Computed values

Compound  Symmetry  Case  Method  Remark  Result
Zr2N2Se  P63/mmc  (10-11) surface  r²SCAN+rVV10  may be polar  surface energy 1.71 J/m^2
Ni2ZrSn  Fm-3m  -  PBE  -  magnetic moment per atom 0.00 μ_B/atom
BN: monolayer hexagonal BN with 1 C, 1 N and 1 H added, structure 6bc74e  -  -  Ours   (PBEsol)  -  E − E_start -0.65 eV
ZnTe doped to 10^17.5 cm⁻³ with arsenic and grown at 920 °C with the anion chemical potential a fraction 0.38 of the way from the anion-poor to the anion-rich limit  -  -  VASP (PBEsol with hybrid band edges)  -  log10 of the free hole concentration p in cm⁻³ 17.44; log10(compensating charge concentration [cm^-3]) 14.36; dopant chemical potential relative to saturation -0.828 eV
alpha-Y  -  (10-12) surface plane  PBE  -  surface energy 1.02 J/m^2
Sn2TeO7  P21212  -  r²SCAN+rVV10  -  mean atomic volume 11.6 Å³ per atom
Tl in a dilute Cu–Tl alloy at 250 °C  -  -  VASP (PBE)  -  vacancy-impurity binding energy EB 0.387 eV; solute relaxation volume Ω_rel 13.7 Å³; overall activation energy for diffusion of solute atoms 1.45 eV; solute diffusion coefficient as log₁₀ D (D in cm²/s) -16.08
Sn5Ni3Cs  P6/mmm  (0001) surface plane, different surface termination, without spin polarization  PBE  -  surface energy 0.29 J/m^2
Ir3Ru3Cs2P5  I-4m2  -  r²SCAN+rVV10  -  mean atomic volume 20.3 Å³ per atom
ordered Zr0.5Ti0.5O  P31m  -  r2SCAN  -  density 6.14 g/cm^3; E_coh 6.83 eV per atom; density of states at the Fermi energy 0.05 per eV per atom
elpasolite Cs2NaYBr6  Fm-3m  -  HSE06  -  calculated energy gap 5.47 eV
AuIrLa2  Fm-3m  -  r²SCAN+rVV10  -  calculated energy gap 0.00 eV